First-principles data

Sc₂N (P6₃mc) (+1.2% biaxial strain in the (11-20) plane) was studied in r2SCAN, where its V/N equals 16 A^3/atom.
LuLiO2 (P63/mmc) was studied in PBEsol, where its V/N equals 14 A^3/atom.